Crystal; Space group; System; Method; Remark; Griffith mode-I fracture toughness (lowest over the crack front's directions) [MPa m^0.5]; Griffith mode-I fracture toughness (highest over the crack front's directions) [MPa m^0.5]
tetragonal TiO2; I41/amd, tetragonal; cleavage along the (110) plane, anatase structure; r²SCAN; "this method missed its lab check; may depend on the slab's thickness; the clean faces are a reconstruction, which may need heat to form; leaves out plastic flow and lattice trapping"; 0.67; 0.77